DFT results

At the ωB97M-V//ωB97X-D3(BJ) level, gaseous SiF(NMe2)3 (name: tris(dimethylamino)fluorosilane) (remark: not checked against measurements) shows a vertical IP of 8.39 eV and an adiabatic ionisation energy of 7.61 eV.
At the LDA level, rutile TiO₂ with 2 Ti replaced by In and 1 oxygen vacancy in a supercell of 8 formula units (lowest arrangement found, stress-free, space group Imm2, the ideal rutile cell's axes a ≤ b, single domain at 0 K and fixed strain) (remark: the same calculation in r2SCAN+rVV10 missed its lab check; undoped rutile TiO2 comes out much too soft) shows an average total (electronic + ionic) dielectric constant of 33.5, an εa(0) of 34.3, a static κ along the b axis of 34.3 and a static relative permittivity along the c axis of 31.7.
According to ωB97M-V//ωB97X-D3(BJ), the gas-phase dissociation GeCl2(NMe3)⁺ → GeCl(NMe3) + Cl⁺ (remark: not checked against measurements) has a ΔE_diss(0 K) of 8.96 eV.
At the HSE06 level, P21/c Hf₀.₅Zr₀.₅O₂ with 6.25% of the cations replaced by Lu and 6.25% by Ta (stress-free, one quasi-random Hf14Zr14Lu2Ta2O64 cell) (remark: not checked against measurements) shows a minimum pseudocubic lattice parameter of 5.142 Å, an intermediate pseudocubic lattice constant of 5.186 Å and a longest edge of the pseudocubic cell of 5.316 Å.
According to harmonic transition-state theory on RPBE//rev-vdW-DF2, the elementary step C₂H₆* → C₂H₅* + H* on the Si-terminated (011) surface of PtSi (axes b < a < c) has a log₁₀(k_−1/s⁻¹), reverse step, per site with θ = 1 for each reacting adsorbate, T = 300 °C of -6.6 and a log₁₀ of the surface reaction probability per collision from the gas phase at 300 °C of -15.3.
According to transition-state theory on HSE06-D3(BJ)//r2SCAN+rVV10, the reaction C6H5S* + H2 → PhSH + H* at a full inhibitor layer of benzenethiol (bound by PhSH + OH* → C6H5S* + H2O; 2.7 per nm²) on amorphous Al2O3 with 7.2 OH per nm² (1.11 nm² cell, gas at 10 Pa) (remark: r2SCAN+rVV10 missed its lab check on layers' densities and losses; a higher saddle may lie on the way; includes a surface proton's move; one patch of a glass that a learned potential made; other bonds change too; the loss may only thin the layer; the reference surface relaxed to a lower form; the slab has a lower form) has a log10 of the net rate per site in s⁻¹ at 150 °C, ignoring competing reactions of -15.1, a log10 of the net rate per site in s⁻¹ at 250 °C, ignoring competing reactions of -10.8, a log10 of the net rate per site in s⁻¹ at 350 °C, ignoring competing reactions of -8.1 and a log10 of the net rate per site in s⁻¹ at 450 °C, ignoring competing reactions of -6.5.
At the r2SCAN on r2SCAN+rVV10 geometries level, one NO molecule in amorphous-phase Si₄O₅N₂ (at one cell's lowest site, centred 2.6 Å from the nearest atom of the undisturbed glass, closest contact N to O 2.75 Å) (remark: not checked against measurements; a learned potential made the glass; the search can miss sites where the gas takes an electron or reacts) shows an incorporation energy relative to the isolated gas species (negative if bound) of -0.04 eV.
According to HSE06, a Sr-for-Si substitution in 4H-silicon carbide (on the 2a site with 4 C neighbours at a mean 1.88 Å) has a minimum Sr–C interatomic distance in charge state +2 of 2.34 Å, a Sr off-site displacement, q = +2 of 0.05 Å, a minimum Sr–C interatomic distance in charge state +1 of 2.32 Å, a Sr off-site displacement, q = +1 of 0.06 Å, a minimum Sr–C interatomic distance in charge state 0 of 2.31 Å and a Sr off-site displacement, q = 0 of 0.20 Å.
At the r2SCAN level, CaAuBi (space group P63mc) (remark: without dispersion, so weakly bound layers or chains may lie too far apart) shows a unit cell dimension a of 4.806 Å and a lattice constant c of 7.858 Å.
At the PBE0-D3(BJ)//ωB97X-D3(BJ) level, the gas-phase dissociative ionization e⁻ + AlH(NMe2)2 → Al(NMe2)2⁺ + H + 2 e⁻ (remark: not checked against measurements) shows an Eth (thermochemical, 0 K) of 9.87 eV.
At the r2SCAN level, a dangling bond on a Ge atom back-bonded to three O atoms near the interface between nitrided GeO₂ and Ge(001) (5.1 Å into the amorphous GeO2 from interface 1, Fermi level at the VBM of Ge, against H2 molecules) (remark: one site in one model; not checked against measurements) shows a formation energy relative to the H-passivated site (q = 0) of 1.25 eV and a formation energy relative to the H-passivated site (q = -1) of 1.40 eV.
At the HSE06 level, a regular Si-Si bond with added NH near the interface of nitrided SiO2 on Si(001) (1.2 Å into the Si from interface 1) (remark: one site in one model) shows a net spin moment, q = -2 of 0.00 μ_B.
At the HSE06+rVV10 on r2SCAN+rVV10 geometries level, one Hf atom on free-standing monolayer 1H-MoSe2 with a vacancy of one Mo and three of its Se neighbours (cut from the upper face) (where it lands from above, in a periodic sheet of 77 atoms) shows an E_HOMO vs. vacuum level on the side with the atom of -5.77 eV and an E_LUMO − E_vac (atom side) of -4.99 eV.
According to PBEsol, wurtzite GaN doped with 4.17% Y on the cation sites (stress-free, one quasi-random Ga46Y2N48 cell, single domain) (remark: the same calculation in r2SCAN+rVV10 missed its lab check) has a piezoelectric strain coefficient d33 of 3.6 pm/V, a piezoelectric strain coefficient d31 of -1.8 pm/V, a piezoelectric strain coefficient d15 of -3.7 pm/V and an effective piezoelectric coefficient d33,f of a clamped film along c of 2.53 pm/V.
At the LDA on r2SCAN+rVV10 geometries level, a free-standing (001) film of 6 cation layers cut from β (C2/m) Ga2O3 (indexed on a 12.2 × 3.0 × 5.8 Å cell, bare) (remark: not checked against measurements) shows an E_surf (mean of both faces) of 1.70 J m-2, an energy relative to the bulk β (C2/m) phase of 328.8 meV per cation and a magnitude of the vacuum potential step across the slab of 0.00 eV.
At the r2SCAN+rVV10 level, H* on clean Cu(111) (coverage 1.14 per nm²) (remark: this method missed its lab check) shows an energy of adsorption, negative when adsorption is favorable of -2.69 eV and an adsorption energy relative to ½ H₂ of -0.36 eV.